DFT results

orthorhombic ordered CaTe0.8S0.2 (space group Immm, no. 71) by r2SCAN+rVV10 → rms vibrational amplitude of calcium along a single axis at T = 298 K 0.114 Å, rms vibrational amplitude of tellurium along a single axis at T = 298 K 0.096 Å, rms vibrational amplitude of sulfur along a single axis at T = 298 K 0.108 Å
rhombohedral RhScCa3O6 (space group R-3c, no. 167) by r2SCAN → Ca phonon band center 211 cm⁻¹, Sc phonon band center 303 cm⁻¹, Rh phonon band center 268 cm⁻¹, O phonon band center 404 cm⁻¹
cubic ScTl3F6 (space group Fm-3m, no. 225), holes by r2SCAN with spin–orbit coupling → S (300 K, doping 1e+18 cm⁻³) 658 μV/K, S (300 K, doping 1e+19 cm⁻³) 460 μV/K, S (300 K, doping 1e+20 cm⁻³) 267 μV/K, S (300 K, doping 1e+21 cm⁻³) 105 μV/K
γ-manganese tetraphosphide, holes by r2SCAN with spin–orbit coupling (remark: The undoped crystal's own electrons and holes change the coefficient by 10 μV/K or more up to 10¹⁸ per cm³ at 600 K and up to 10¹⁹ at 900 K, and the second set's often at heavier doping and lower temperature too. Those values hang on the gap, and on giving electrons and holes the same relaxation time. r2SCAN usually makes a gap too narrow. HSE06 gives these bands a gap of 1.70 eV) → S (600 K, doping 1e+18 cm⁻³) 581 μV/K, S (600 K, doping 1e+19 cm⁻³) 472 μV/K, S (600 K, doping 1e+20 cm⁻³) 282 μV/K, S (600 K, doping 1e+21 cm⁻³) 135 μV/K
monoclinic VSrSi2O6 (space group C2/c, no. 15) by r2SCAN+U → highest phonon frequency ω_max 1140 cm⁻¹, highest long-wavelength LO phonon frequency ωLO 1116 cm⁻¹, average phonon frequency ⟨ω⟩ 459 cm⁻¹, Debye temperature from the mean phonon frequency 881 K, largest phonon DOS gap 156 cm⁻¹, ZPVE 85.4 meV per atom
tetragonal ordered Mg0.25Zn0.75Se (space group I-42m, no. 121) by r2SCAN → centre wavenumber of the strongest Raman band 98 cm⁻¹, Raman peak area percent (strongest line) 41, scattering efficiency of the most intense Raman band 35 ×10⁻⁹ per cm per sr, total Raman scattering efficiency S 85 ×10⁻⁹ per cm per sr, mean optical dielectric constant 5.76
cubic AlGa7Sb8 (space group F-43m, no. 216) by r2SCAN and r2SCAN+rVV10 → clamped-ion dielectric permittivity ε(∞) 14.4, ionic contribution to the dielectric constant 1.14, refractive index n 3.80, birefringence Δn 0.000, normal-incidence reflectance below the band gap 0.340, electronic polarizability 89.1 Å³ per formula unit
YSc3(BO3)4 (space group R32) by r2SCAN → Frohlich constant for electrons 8.49, hole Fröhlich parameter αh 5.76, ⟨ħω_LO⟩ 70 meV
tetragonal MnSr2O4 (space group I4/mmm, no. 139) by r2SCAN+U (remark: without LO-TO splitting) → highest optical phonon frequency at Γ 531 cm⁻¹
triclinic SrMo2P3O12 (space group P-1, no. 2) by r2SCAN+U and HSE06 → strongest IR peak position 952 cm⁻¹, integrated intensity of the strongest infrared absorption band 2799 km/mol, total IR intensity 18724 km/mol, ωLO,max 1245 cm⁻¹
Fe2AsP3 (space group Pm) by r2SCAN → heat of formation -0.34 eV per atom
monoclinic RhSbS4 (space group C2/m, no. 12), n-type carriers by r2SCAN with spin–orbit coupling (remark: The undoped crystal's own electrons and holes change the coefficient by 10 μV/K or more up to 10¹⁸ per cm³ at 900 K, and the second set's often at heavier doping and lower temperature too. Those values hang on the gap, and on giving electrons and holes the same relaxation time. r2SCAN usually makes a gap too narrow. HSE06 gives these bands a gap of 1.69 eV) → S (900 K, doping 1e+18 cm⁻³) -607 μV/K, S (900 K, doping 1e+19 cm⁻³) -578 μV/K, S (900 K, doping 1e+20 cm⁻³) -381 μV/K, S (900 K, doping 1e+21 cm⁻³) -185 μV/K
triclinic CoCaP2O7 (space group P-1, no. 2), temp. 600 K by r2SCAN+U → phonon frequency below which 50% of the heat is carried 92 cm⁻¹, phonon frequency below which 90% of the heat is carried 752 cm⁻¹
monoclinic GdKGeS4 (space group P21, no. 4) by r2SCAN+rVV10 → spontaneous polarisation 10.8 μC/cm², upper bound on the polarization switching barrier 9.7 meV per atom, upper bound on the polar well depth 9.7 meV per atom, upper limit on the intrinsic ferroelectric switching field Esw 8.9 MV/cm, energy difference ΔE (non-polar reference minus polar structure) 9.7 meV per atom
orthorhombic HoMnO3 (holmium manganite) (space group Pnma, no. 62) by r2SCAN+U and HSE06 → clamped-ion dielectric permittivity ε(∞) 4.92, ionic contribution to the dielectric constant 12.1, refractive index n 2.22, birefringence Δn 0.084, normal-incidence reflectance below the band gap 0.143, electronic polarizability 7.58 Å³ per formula unit
orthorhombic RuTaP (space group Pnma, no. 62), n-type carriers by HSE06 with spin–orbit coupling → S (900 K, doping 1e+18 cm⁻³) -5 μV/K, S (900 K, doping 1e+19 cm⁻³) -5 μV/K, S (900 K, doping 1e+20 cm⁻³) -6 μV/K, S (900 K, doping 1e+21 cm⁻³) -9 μV/K